Computed values

1. low-density amorphous InGaZnO4 (5.24 g/cm³), Ga atom (neighbours O at 1.80, 1.82 and 1.84 Å; H at 1.70 Å; nearest metal Ga at 3.11 Å; 1.7 Å from the defect) at an O vacancy holding one H (charge +1; as H on metal; the missing O was bonded to 2 Ga and 2 Zn; nearest metals Ga at 1.8 Å, Ga at 1.9 Å, Zn at 2.6 Å, Zn at 3.3 Å and Zn at 3.6 Å): r²SCAN (remark: such values missed their lab check; a learned potential made the glass) C_Q (e²qQ/h) of ⁷¹Ga -19.4 MHz, EFG tensor asymmetry 0.73